* Cd₆S₃SeTe₂ in P3m1, (112̄0) in-plane biaxial strain of +2%: LDA atomic volume 27.9 Å³/atom